an extra Co atom in amorphous ZnSnO3, charge +3, mean over cells' lowest sites | DFT-r2SCAN (remark: a learned potential made the glass) | q_Bader(Co) 1.50 e | total magnetic moment 1 μB
breaking of the In–O bond in the In2O3 model compound In(OH)2(H2O)-OIn(OH)2(H2O) by ethanoic acid under aqueous conditions, 3 additional explicit waters, etchant concentration 1 mol/L, via initial coordination of the entering group to the metal | PBE0-D3(BJ)/SMD//B3LYP-D4 (remark: this method missed its lab check; includes the metal's uptake of water; the metal may hold too few waters; forms with a further bridge, which can be much lower, were left out) | G_rel of the product complex (25 °C, reference: infinitely separated reactants) -55.5 kJ mol⁻¹
silylated amorphous SiO2 at coverages of 2.1 nm⁻² for OSi(CH3)3 and 2.1 nm⁻² for OH, band of the antisymmetric Si-C stretch of CH3 bonded to Si (mixed with the rock of CH3 bonded to Si; 5 modes per cell), cell covering 1.5 square nanometres | r²SCAN+rVV10 (remark: not checked against measurements; one small patch, and a learned potential made the glass; less sure, as it couples to atoms that were held) | integrated IR absorption intensity per cell, polarised along the surface normal 3.8 km/mol
Ta substituting for Al at the (211) twin boundary in θ-CuAl2, substituting on the most compressed Al site, one solute atom per 0.74 nm² | DFT-r2SCAN (remark: not checked against measurements) | E_seg vs. substitutional solute in bulk CuAl2 (E_seg < 0: segregation favored) 0.12 eV
ceria (CeO2) in #225, vanadium replacing Ce, optimal growth conditions for doping, V at -1.82 eV and Ce at -4.6 eV on a chemical-potential scale where the pure elements are 0 | r²SCAN with HSE06 band edges (remark: not checked against measurements) | E_f(q = +2, EF = E_VBM) -1.12 eV | E_f(q = +1, EF = E_VBM) -0.53 eV | E_f(q = -1, EF = E_VBM) 5.21 eV | midgap formation energy 1.28 eV
Ga2O3 in the amorphous phase, Ga atom (bonded to 4 O at 1.83 to 1.90 Å), sample 8, generated by quenching, no defect introduced | r²SCAN with semicore states (remark: such values missed their lab check; a learned potential made the glass) | ⁷¹Ga C_Q 13.5 MHz
TiCpCl3 adsorbed on Si/Ti-terminated Ti5Si3(0001) | RPBE//rev-vdW-DF2 (remark: the same calculation in rev-vdW-DF2 missed its lab check; the program warned about an electronic state) | adsorption energy, with more negative values meaning stronger binding -1.03 eV | E_form using solid Ti and CH4, HCl and H2 gases as references 1.06 eV
Ge(111)-H surface, reaction GeH4(g) + H* → GeH3* + H2(g) (exchange with a surface group; the molecule's Ge atom gives one of its own H atoms to the leaving group, and takes the surface's) at a surface Ge atom, cell cross-section 1.25 nm² parallel to the surface | transition-state theory on ωB97M-V//r²SCAN+rVV10 with a CCSD(T) cluster correction (remark: not checked against measurements) | log rate (base 10, s⁻¹ per free site) with the gas at 1 Torr as the initial state, at 300 °C -12.9 | log rate (base 10, s⁻¹ per free site) with the gas at 1 Torr as the initial state, at 400 °C -10.2 | log rate (base 10, s⁻¹ per free site) with the gas at 1 Torr as the initial state, at 500 °C -8.1
amorphous phase of Ti60Al15N25, prepared by the melt-quenching technique | DFT-PBEsol (remark: a learned potential made the glass) | typical nearest-neighbour Al–Al separation 2.68 Å | typical distance from Al to its nearest N neighbor 3.18 Å | typical distance from Al to its nearest Ti neighbor 2.65 Å | typical nearest-neighbour N–N separation 2.78 Å | typical distance from N to its nearest Ti neighbor 2.00 Å | typical nearest-neighbour Ti–Ti separation 2.70 Å
ruthenium monosilicide (RuSi) in #221, solute Zn atoms, rich limits from the elemental reference phases or the onset of spontaneous vacancy formation, neglecting secondary compound phases | PBEsol on r²SCAN geometries (remark: the same calculation in r2SCAN missed its lab check; may not be converged with the cell's size; this route is in doubt) | equilibrium Ea for Si-vacancy-assisted diffusion from the ground-state site, Ru-rich 2.21 eV | equilibrium activation energy Q for diffusion via Si vacancies in the Si-rich limit, measured from its lowest-energy site 3.13 eV
Sc-substituted polar orthorhombic HfO2 with Sc on 12.5% of cation sites and 3.12% of the O sites vacant to compensate it, film orientation (111), biaxial strain 0%, one Hf28Sc4O62 SQS, switching path: uniform, via tetragonal | DFT-PBEsol (remark: not checked against measurements; the tetragonal structure is distorted) | polarization reversal barrier 48.7 meV per formula unit | relative energy of the reversed state (initial state = 0, dopants not redistributed) 23.6 meV per formula unit | spontaneous polarization Ps (half the switched charge along c) 43.8 μC/cm²
O vacancy with added H near the interface of SiO2 on Si0.75Ge0.25(001) strained to Si, depth in Si0.75Ge0.25 = 0.3 Å, relative to interface 1 | DFT-r2SCAN (remark: one site in one model; shallow levels aren't counted) | stable charge state at the VBM of Si0.75Ge0.25 1 e | stable charge state at the CBM of Si0.75Ge0.25 -1 e
reaction HfCp(NH)Cl2* → HfCpCl2* + NH* on Hf/N-terminated HfN(100) | RPBE//rev-vdW-DF2 | Ea from the adsorbed reactant 1.62 eV
amorphous InGaZnO4 (cooled at 3 K/ps), O atom (neighbours Ga at 1.84 Å (which has 4 O), Zn at 1.95 Å (4 O), In at 2.12 Å (5 O)), defect-free, quenched sample 7, 1 eV broadening, energy scale calibrated to ZnO's measured peak | r²SCAN with a full core hole (remark: such values missed their lab check; a learned potential made the glass) | E_onset (O K-edge, σ = 0.25 Mb) 531.81 eV | normalized first moment of the O K-edge XAS spectrum over 528–548 eV 538.61 eV | O K-edge NEXAFS peak position (1st of 3) 535.8 eV | O K-edge absorption peak energy (2nd of 3 peaks) 538.0 eV | O K-edge photoabsorption peak location (no. 3 of 3) 542.9 eV
Re single atom + V_Se(top) + V_Se(bottom), nearest pair, in free-standing 1T-HfSe2 monolayer | RPBE on r²SCAN+rVV10 geometries (remark: not checked against measurements; the empty opening is metastable; leaving the opening costs more) | through-sheet diffusion barrier from where the atom lands 1.03 eV
GaEt3 adsorbed on chlorinated rutile TiO2(110), with 2.6 terminal Cl and 2.6 bridging Cl per nm², coverage 0.87 per nm², reacted: split into GaC4H10 (on Cl) and C2H5 (on O), 1 Ga-C bond opened | HSE06-D3//r²SCAN+rVV10 (remark: not checked against measurements; depends on the slab's thickness; other products may be lower) | adsorption energy with surface reaction, referenced to the gas-phase molecule (exothermic negative) -1.43 eV
the gas-phase protolysis Pt(CH3)2(CO)2 + HCOOH → Pt(HCOO)(CH3)(CO)2 + CH4 | transition-state theory with Eckart tunneling on ωB97M-V//ωB97X-D3(BJ) (remark: this method missed its lab check on rates) | log₁₀ reaction probability per collision (100 °C, high-pressure limit) -20.8 | log₁₀ reaction probability per collision (200 °C, high-pressure limit) -17.6 | log₁₀ reaction probability per collision (300 °C, high-pressure limit) -15.5 | log₁₀ reaction probability per collision (400 °C, high-pressure limit) -13.9
first transition state in the aqueous oxidation of the Si-Si bond of SiH(SiH3)F-SiH3 (a cluster model of silicon) by H2O2 with HCl, 3 further explicit waters, etchant at 1 mol/L, its parts already together, multistep oxidation; at this point: Si-O forms and H transfer | ωB97M-V/SMD//B3LYP-D4 | bond order (Wiberg) of the Si–Si linkage to the departing fragment 0.96 | charge of the central Si in Knizia's intrinsic atomic orbital scheme 0.74 e | IAO partial charge of the leaving silicon atom 0.34 e | Wiberg index for the partially formed Si-O bond 0.32
bare wurtzite ZnO(10-10), band of the symmetric Mo-O stretch of O bonded to Mo and three Zn (mixed with the Zn-O stretch of O bonded to Mo and three Zn; one mode per cell) at the reacting site after the step MoO2Cl2 → MoO2Cl* + Cl*, cell covering 1.3 square nanometres | r²SCAN+rVV10 (remark: the product may have lower forms) | mean bond length ⟨r⟩ of the stretching bonds 1.983 Å | Cartesian force constant of the bonded pair projected onto the bond axis 9.4 eV/Å² | assigned motion's contribution to the vibrational band 57 %
YCoGe2 in Cmcm, (011) top surface, current in that plane and perpendicular to [100], single crystal with fully diffuse surfaces | r²SCAN + a Boltzmann size-effect model (remark: not checked against measurements; its bulk resistivity comes from a calculation that missed its lab check) | 295 K resistivity of a square nanowire, 5 nm × 5 nm cross-section 155 μΩ cm | 295 K resistivity of a square nanowire, 10 nm × 10 nm cross-section 102 μΩ cm | 295 K resistivity of a square nanowire, 20 nm × 20 nm cross-section 76.9 μΩ cm
the first intermediate in the aqueous cleavage of the Ge-O bond of GeF3-OSi(OH)3 (a cluster model of a silicate of Ge) by HF2⁻, 3 further explicit waters, etchant at 1 mol/L, associative path; at this point: adduct | ωB97M-V/SMD//B3LYP-D4 | Wiberg index of the scissile Ge–O bond to the leaving group 0.73 | charge of the central Ge in Knizia's intrinsic atomic orbital scheme 1.92 e | IAO partial charge of the leaving oxygen atom -0.99 e
a-InGaO (In:Ga = 2:1), Ga atom (bonded to 4 O at 1.84 to 1.91 Å), sample 8, generated by quenching, no defect introduced | LAK on r²SCAN geometries (remark: such values missed their lab check; a learned potential made the glass) | ⁷¹Ga C_Q 11.6 MHz
amorphous In-Zn oxide (In:Zn = 1:1), Zn atom (bonded to 4 O; 3.57 Å from the defect) at an O vacancy (charge +2; the missing O was bonded to 2 In and 2 Zn; nearest metals Zn at 2.4 Å, In at 2.5 Å, Zn at 2.7 Å, In at 2.8 Å and Zn at 2.9 Å) | DFT-r2SCAN (remark: such values missed their lab check; a learned potential made the glass) | ⁶⁷Zn NQCC (C_Q) -23.9 MHz | quadrupolar asymmetry 0.32
a shorted capacitor of wurtzite AlN (0001) between Pt(111) electrodes, 8 cation planes thick, fcc Pt strained to fit the film, abrupt single-domain model, with 1/3 N removed and 1/3 O added for each outermost cation at its top interface, polarized toward the top interface | LDA on r²SCAN+rVV10 geometries (remark: not checked against measurements; an electrode reconstructed; an electrode reconstructed in the reference capacitor; includes any change in the interface's reconstruction) | ΔE relative to the stoichiometric interface, N2 and O2 references at 0 K, uncorrected -3.23 eV per N replaced